DFT results

diffusion of the pair of substitutional S and a vacancy on Si sites along the (113) twin boundary in C54 TiSi2, axes labelled shortest to longest as a, b, c | RPBE (remark: not checked against measurements) | segregation energy relative to the same defect in bulk TiSi2 (negative = favourable): -1.67 eV